First-principles data

Crystal  Symmetry  System  Theory  Remark  Result
HfTaB4  P6/mmm  (11-20) surface, 7.8 Å film  HSE12s+SOC  doubtful: it includes the strain energy of another functional's geometry  surface energy 3.04 J/m²
LaRhP  I41md  Y substituting for La, 1 in 10  r2SCAN+SOC  -  density of states within about 0.4 eV of the Fermi level 0.534 states/eV per atom
Ru2NiCu5  No. 156  (11-20) slab, 5.1 Å thick film  r2SCAN meta-GGA  -  work function 4.43 eV
CrSeBr  P3m1  sheet, 3 layers  rMS-RPBEl  -  largest spin moment on one atom 3.174 μB
Y2IrNiB2N2  No. 115  -  r2SCAN+rVV10  -  density of states within about 0.4 eV of the Fermi level 0.280 states/eV per atom
CdZn3Se2Te2  No. 8  -  mBEEF  -  hole mass (harmonic mean over directions) 0.278 m_e
LaAlGe2  -  (001)-oriented slab, thickness ≈ 7 Å, indices referred to the ordered cell, Co substituted for the outermost Al  DFT (PBEsol)  -  work function 3.94 eV
SrSbO2Cl  No. 63  (100) slab, 8.5 Å thick film  vdW-DF2  -  electron affinity 4.40 eV